First-principles data

* C substituting for Si near the interface of nitrided SiO2 with 4H-SiC(11-20), d = 2.3 Å into 4H-SiC from interface 1: TASK (remark: one site in one model; the same calculation in HSE06 missed its lab check) ε(0/-2) − E_VBM, 4H-SiC 2.96 eV